A surface Rh atom (bonded to H and 9 Rh, and to C of the adsorbate; 0.1 Å above the adsorbate-free surface's top heavy atom) beside the adsorbed product of the step OMe* → O* + CH3* (earlier: OMe is adsorbed alone) on bare Rh(111) (coverage 1.01 per nm²) was studied in r²SCAN ΔSCF on r²SCAN+rVV10 geometries (remark: the product may have lower forms), where its core-level Rh 3d5/2 binding energy (from the Fermi level, calibrated to one measured line) equals 306.92 eV, its core-level Rh 3d5/2 binding-energy shift (relative to the substrate's own line) equals -0.30 eV, its initial-state part of the Rh 3d5/2 shift (relative to the substrate's own line) equals -0.37 eV and its final-state (screening) part of the Rh 3d5/2 shift (relative to the substrate's own line) equals 0.07 eV.